Calculated properties

Q: What does LAK on r²SCAN geometries give for an In atom (neighbours O at 2.10, 2.12, 2.15, 2.23, 2.30 and 2.32 Å; nearest metal In at 2.96 Å; 5.15 Å from the defect) at an O vacancy (charge +1; the missing O was bonded to 1 In, 1 Ga and 2 Zn; nearest metals Ga at 1.9 Å, Zn at 2.2 Å, Zn at 2.3 Å, In at 2.4 Å and Zn at 3.3 Å) in amorphous-phase InGaZnO₄ (remark: a learned potential made the glass; it may ionize in a larger cell; this form is never the stable one in HSE06)?
A: The s-channel spin population in the atom's projector augmented-wave sphere is 0.004 electrons, the p-orbital spin population in the atom's PAW sphere is 0.002 electrons and the d spin density integrated over the atom's PAW sphere is 0.001 electrons.

Task: estimate the LAK on r²SCAN geometries result for a Zn atom (neighbours O at 1.94, 1.94, 2.02 and 2.27 Å; nearest metal Ga at 3.01 Å; 4.87 Å from the defect) at an O vacancy (charge +1; the missing O was bonded to 1 Ga and 2 Zn; nearest metals Zn at 1.6 Å, Ga at 1.8 Å, Zn at 2.4 Å, Zn at 2.6 Å and Ga at 2.8 Å) in amorphous indium gallium zinc oxide with an atomic ratio of In:Ga:Zn = 1:3:6 (remark: a learned potential made the glass; this form is never the stable one in HSE06).
Answer: s-channel spin population in the atom's projector augmented-wave sphere 0.002 electrons, p-orbital spin population in the atom's PAW sphere 0.002 electrons and d spin density integrated over the atom's PAW sphere 0.003 electrons

Q: What does LAK on r²SCAN geometries give for a Ga atom (neighbours O at 1.83, 1.84, 1.90 and 1.91 Å; nearest metal Zn at 2.97 Å; 2.79 Å from the defect) at interstitial H (charge 0; as H on metal; nearest metals Zn at 1.8 Å, Ga at 1.9 Å, Ga at 2.8 Å, Ga at 2.8 Å and Zn at 3.1 Å) in amorphous indium gallium zinc oxide with an atomic ratio of In:Ga:Zn = 1:3:2 (remark: a learned potential made the glass; this form is never the stable one in HSE06)?
A: The s-channel spin population in the atom's projector augmented-wave sphere is -0.003 electrons, the p-orbital spin population in the atom's PAW sphere is -0.004 electrons and the d spin density integrated over the atom's PAW sphere is 0.001 electrons.

Q: What does HSE06 on r²SCAN geometries give for an O atom (neighbours Ga at 1.83 Å (which has 4 O), Zn at 2.04 Å (4 O), In at 2.20 Å (6 O); 3.07 Å from the defect) at an O vacancy (charge +1; the missing O was bonded to 1 Ga and 2 Zn; nearest metals Ga at 1.8 Å, Zn at 2.0 Å, Zn at 2.3 Å, Ga at 3.2 Å and Ga at 3.5 Å) in amorphous In-Ga-Zn oxide (In:Ga:Zn = 1:4:1) (remark: a learned potential made the glass; this form is never the stable one in HSE06)?
A: The s-channel spin population in the atom's projector augmented-wave sphere is 0.003 electrons and the p-orbital spin population in the atom's PAW sphere is 0.028 electrons.

Task: estimate the HSE06 on r²SCAN geometries result for a Ga atom (neighbours O at 1.84, 1.85, 1.85 and 1.91 Å; nearest metal Ga at 2.91 Å; 6.9 Å from the defect) at an O vacancy holding one H (charge 0; as H on metal; the missing O was bonded to 3 Ga; nearest metals Ga at 1.8 Å, Ga at 1.8 Å, Ga at 1.9 Å, Ga at 3.1 Å and Ga at 3.7 Å) in amorphous-phase Ga₂O₃ (remark: a learned potential made the glass; this form is never the stable one in HSE06).
Answer: s-channel spin population in the atom's projector augmented-wave sphere 0.003 electrons, p-orbital spin population in the atom's PAW sphere 0.003 electrons and d spin density integrated over the atom's PAW sphere 0.001 electrons

Q: What does r2SCAN meta-GGA give for an O atom (neighbours Ga at 1.87 Å (which has 4 O), In at 2.10 Å (4 O), In at 2.25 Å (6 O); 3.1 Å from the defect) at an O vacancy holding one H (charge 0; as H on metal; the missing O was bonded to 2 In, 1 Ga and 1 Zn; nearest metals In at 1.9 Å, In at 2.0 Å, In at 2.6 Å, In at 2.8 Å and Ga at 3.4 Å) in amorphous In-Ga-Zn oxide (In:Ga:Zn = 2:3:1) (remark: a learned potential made the glass; this form is never the stable one in HSE06)?
A: The s-channel spin population in the atom's projector augmented-wave sphere is 0.008 electrons and the p-orbital spin population in the atom's PAW sphere is 0.084 electrons.

Q: What does r2SCAN meta-GGA give for a Zn atom (neighbours O at 1.85 and 2.00 Å; nearest metal Ga at 2.71 Å; 2.17 Å from the defect) with the most spin in its sphere at an O vacancy (charge +1; the missing O was bonded to 2 Ga and 1 Zn; nearest metals Ga at 1.9 Å, Zn at 2.2 Å, Ga at 2.9 Å, Ga at 3.0 Å and Ga at 3.6 Å) in Ga-Zn-O in the amorphous phase (Ga:Zn at. ratio 1:1) (remark: a learned potential made the glass; this form is never the stable one in HSE06)?
A: The s-channel spin population in the atom's projector augmented-wave sphere is 0.081 electrons, the p-orbital spin population in the atom's PAW sphere is 0.067 electrons and the d spin density integrated over the atom's PAW sphere is 0.001 electrons.

Q: What does LAK on r²SCAN geometries give for an In atom (neighbours O at 2.05, 2.09, 2.14 and 2.21 Å; nearest metal In at 3.06 Å; 2.27 Å from the defect) at an O vacancy (charge +1; the missing O was bonded to 2 In and 2 Zn; nearest metals Zn at 2.0 Å, In at 2.1 Å, In at 2.3 Å, Zn at 2.5 Å and In at 3.2 Å) in amorphous In-Ga-Zn oxide (In:Ga:Zn = 1:1:2) (remark: a learned potential made the glass; this form is never the stable one in HSE06)?
A: The s-channel spin population in the atom's projector augmented-wave sphere is 0.021 electrons, the p-orbital spin population in the atom's PAW sphere is 0.010 electrons and the d spin density integrated over the atom's PAW sphere is 0.004 electrons.

Task: estimate the HSE06 on r²SCAN geometries result for an In atom (neighbours O at 2.10, 2.11, 2.12, 2.13 and 2.16 Å; H at 2.09 Å; nearest metal Zn at 3.10 Å; 2.09 Å from the defect) at interstitial H (charge 0; as H on metal; nearest metals Zn at 1.7 Å, In at 2.1 Å, Zn at 2.4 Å, Zn at 2.9 Å and In at 3.0 Å) in In-Zn-O in the amorphous phase (In:Zn at. ratio 1:1) (remark: a learned potential made the glass; the structure isn't a minimum in HSE06; this form is never the stable one in HSE06).
Answer: s-channel spin population in the atom's projector augmented-wave sphere -0.009 electrons, p-orbital spin population in the atom's PAW sphere 0.000 electrons and d spin density integrated over the atom's PAW sphere 0.016 electrons